DFT results

- Na2Li2TeSe (R3m): DFT (r2SCAN) energy of formation -1.2 eV/atom
- Ba5O6Sn, sheet: HSE06@PBE calculated smallest direct gap 1.600 eV